amorphous In-Ga-Zn oxide (In:Ga:Zn = 1:4:1), O atom (neighbours Ga at 1.88 Å (which has 3 O), Zn at 1.92 Å (4 O), In at 2.09 Å (5 O); 2.92 Å from the defect) at an O vacancy (charge 0; the missing O was bonded to 3 Ga and 1 Zn; nearest metals Ga at 1.4 Å, Ga at 1.8 Å, Ga at 2.4 Å, Zn at 2.5 Å and Ga at 3.7 Å)
functional: DFT-r2SCAN
remark: not checked against measurements; a learned potential made the glass; with the core hole its sign may differ
initial-state O 1s core-level binding energy shift relative to the O average in the defect-free film: -0.27 eV
initial-state oxygen 1s core-electron binding energy minus that of the same atom without the defect: -0.34 eV